DFT results

Calculations on the reaction S-S + HCl → S-Cl + H-S of one molecule with one S-S bond in GeS2 glass (at one 2.06 Å bond picked as typical, with the attacked S bonded to 1 S and 1 Ge, and the leaving S to 1 S and 1 Ge at an angle of 94° to the bond, with the molecule beside it, before it reacts) with r2SCAN+rVV10 (remark: a learned potential made the glass) yield a Bader charge of the attacked S of -0.32 e, a Bader charge of the leaving S of -0.33 e, a Bader charge of the molecule's Cl of -0.35 e and a Bader charge of the transferred H of 0.32 e.